Calculated properties

A surface Zn atom (bonded to 4 O; 1.3 Å below the adsorbate-free surface's top heavy atom; one of 2 alike) beside intact adsorbed H2O on ZnO(0001) (wurtzite, hydroxylated, 5.6 bridging OH/nm²) (surface coverage 0.92 nm⁻²) was studied in HSE06 ΔSCF on r²SCAN+rVV10 geometries (remark: the slab has an unscreened polarization field; the slab's own field lowers the top's lines by roughly 0.2 eV against the substrate's; its calibration, in a metal, may not carry over; a bond of the surface opens), where its BE(Zn 2p3/2) relative to E<sub>vac</sub> of the surface prior to adsorption (single-line experimental calibration) equals 1024.56 eV.